Q: What does PBEsol give for AlIn2N2P (Pm)?
A: The formation energy is -0.20 eV/atom.

Task: estimate the PBE result for Sc3GaN4 (scandium gallium nitride) (Pm-3m).
Answer: formation energy -1.39 eV/atom

Q: What does RPBE give for Ga2AlInN3P (Pm)?
A: The formation energy is -0.18 eV/atom.

Q: What does PBEsol give for Fe9NiPtPd (Pm)?
A: The formation energy is 0.05 eV/atom.

Q: What does PBE give for Os2Se3Te (P3m1) (remark: doubtful: it includes the strain energy of another functional's geometry)?
A: The formation energy is 0.24 eV/atom.

Q: What does PBEsol give for NaTlIn2C2 (sodium thallium indium carbide) (P-6m2)?
A: The formation energy is 0.85 eV/atom.

Q: What does PBEsol give for YGaAl2O6 (yttrium gallium aluminum oxide) (R32) (R3 configuration, 25% heteroatomic pairs) (remark: doubtful: it includes the strain energy of another functional's geometry)?
A: The formation energy is -2.77 eV/atom.

Task: estimate the r2SCAN result for W4S3Te5 (Pm) (remark: doubtful: it includes the strain energy of another functional's geometry).
Answer: formation energy -0.32 eV/atom

Task: estimate the PBE result for PtCu2Al2 intermetallic (R3m).
Answer: formation energy -0.26 eV/atom

Q: What does PBEsol give for dolomite-type CdMgC2O6?
A: The formation energy is -1.77 eV/atom.

Task: estimate the rev-vdW-DF2 result for Al2Ge4O11 (P-1).
Answer: formation energy -2.16 eV/atom

Q: What does TPSS give for HfZr2N3 (hafnium zirconium nitride) (P-3m1) (remark: doubtful: it includes the strain energy of another functional's geometry)?
A: The formation energy is -1.86 eV/atom.

Task: estimate the PET-MAD-S 1.6 (machine-learned potential) result for In5NP2As2 (R3m).
Answer: formation energy -0.20 eV/atom

Q: What does r2SCAN give for Zr3NbN4 (zirconium niobium nitride) (I4/mmm)?
A: The formation energy is -1.77 eV/atom.

Task: estimate the LDA result for AlB3N4 (P-6m2) (remark: doubtful: it includes the strain energy of another functional's geometry).
Answer: formation energy -0.91 eV/atom

Task: estimate the AM05 result for LiNbO3-type TaLiO3.
Answer: formation energy -2.75 eV/atom
Measurements on it find a formation enthalpy of -1419.2 kJ/mol (hexagonal, 298 K).

Q: What does PET-MAD-S 1.6+D3(BJ) (machine-learned potential) give for W2Se3Te (P-3m1)?
A: The formation energy is -0.47 eV/atom.

Task: estimate the PW91 result for InGaSb2 (indium gallium antimonide) (P3m1).
Answer: formation energy -0.13 eV/atom

Q: What does BLYP give for Co5Ag6Ir intermetallic (P3m1) (remark: doubtful: it includes the strain energy of another functional's geometry)?
A: The formation energy is 0.34 eV/atom.

Task: estimate the LAK result for SnNa2CAsO7 (P21/m) (remark: doubtful: it includes the strain energy of another functional's geometry).
Answer: formation energy -1.70 eV/atom

Task: estimate the rev-vdW-DF2 result for ZnSnO3 (P2/c) (remark: doubtful: it includes the strain energy of another functional's geometry).
Answer: formation energy -1.57 eV/atom

Q: What does SevenNet-0+D3(BJ) (machine-learned potential) give for PbBi2ZrO6 (lead bismuth zirconium oxide) (R3) (R3 configuration, 80% heteroatomic pairs)?
A: The formation energy is -1.85 eV/atom.

Task: estimate the MACE-MPA-0 (machine-learned potential) result for Co2AlSb (Pmn21).
Answer: formation energy -0.16 eV/atom

Q: What does r2SCAN+rVV10 give for Sn2SeTe3 (Pm) (remark: doubtful: it includes the strain energy of another functional's geometry)?
A: The formation energy is -0.20 eV/atom.